DFT results

We ran PBEsol+SOC on MnCuIn2 (P4/mmm) and found that its net spin moment is 0.72 μB/atom.
When CuMnGaS3 (P1) is calculated with HSE06, the net spin moment is 0.83 μB/atom.